According to LDA, polar orthorhombic ZrO₂ with Ge substituting for 6.25% of the cations ((111) film, +2% biaxial strain, Zr₃₀Ge₂O₆₄ SQS cell, homogeneous polarization switching via the tetragonal phase) (remark: the same calculation in r2SCAN+rVV10 missed its lab check; the polar phase is strongly distorted; the tetragonal structure is distorted; real films switch at far lower fields) has an intrinsic coercive field from the path's steepest slope (forward) of 10.1 MV/cm and an intrinsic coercive field from the path's steepest slope (backward) of 7.4 MV/cm.